When HfNbWC3(11-20) surface (P3m1) (6.3 Å slab) is calculated with DFT-PBEsol, the DOS within ~0.2 eV of E_F is 0.471 states/eV per atom.